Calculated properties

We ran PBEsol on HSE06 geometries on interstitial H (charge +1; 4.8 Å into the 4H-SiC from the interface; nearest its centre are H at 0.0 Å, C at 1.1 Å and Si at 1.8 Å) in a stack of nitrided SiO2 on 4H-SiC(11-20) (remark: atoms' shifts narrowly missed their lab check; one small model of the interface) and found that its initial-state C 1s binding-energy shift caused by the defect (one atom 1.1 Å from the defect's centre) is 1.55 eV, its initial-state Si 2p binding-energy shift caused by the defect (one atom 1.8 Å from the defect's centre) is 0.98 eV, its initial-state Si 2p binding-energy shift caused by the defect (one atom 1.9 Å from the defect's centre) is 0.85 eV, its initial-state C 1s binding-energy shift caused by the defect (one atom 2.1 Å from the defect's centre) is 0.62 eV, its initial-state C 1s binding-energy shift caused by the defect (one atom 2.2 Å from the defect's centre) is 0.58 eV and its initial-state Si 2p binding-energy shift caused by the defect (one atom 2.2 Å from the defect's centre) is 0.59 eV.